First-principles data

V_O defect in the interface region of a-HfO2 on a-SiO2 (d_int = 5.5 Å (in a-HfO2, from interface #1)) was studied in TASK (remark: one site in one model; the same calculation in HSE06 missed its lab check), where its (+1/0) charge transition level above the a-HfO2 VBM equals 4.10 eV.